Calculated properties

HSE06 on r2SCAN geometries gives an O atom (of a hydroxyl; neighbours Zn at 1.96 Å (which has 3 O), Zn at 2.16 Å (5 O), In at 2.22 Å (3 O); H at 0.984 Å; 0.98 Å from the defect) at interstitial H (charge -1; as a hydroxyl; nearest metals Zn at 2.3 Å, Zn at 2.6 Å, In at 2.9 Å, In at 3.0 Å and In at 3.3 Å) in low-density a-InGaZnO4 (ρ = 5.24 g/cm³) (remark: such values missed their lab check; a learned potential made the glass; metals trap two of the electrons, and in HSE06 such forms are almost never as stable as charge +1) a ¹⁷O quadrupolar coupling constant C_Q of -4.93 MHz and an electric field gradient asymmetry parameter of 0.39.